Within r2SCAN meta-GGA, Mg2GaNbO6 in R3 (temperature: 300) is found to have a lattice thermal conductivity along the c axis at 300 K (BTE, r2SCAN) of 4.39 W m-1 K-1.
Cd4SiAs4 in P-421c (temperature: 300) was studied in r2SCAN+rVV10, where its lattice thermal conductivity along the c axis at 300 K (BTE, r2SCAN) equals 0.51 W m-1 K-1.
Zn2InPS2 in Pca21, No. 29 (temperature: 300) was studied in r2SCAN+rVV10, where its lattice thermal conductivity along the c axis at 300 K (BTE, r2SCAN) equals 20.97 W m-1 K-1.
Pd2TiO6 in C2/m, No. 12 (temperature: 300) was studied in r2SCAN meta-GGA, where its lattice thermal conductivity along the c axis at 300 K (BTE, r2SCAN) equals 10.74 W m-1 K-1.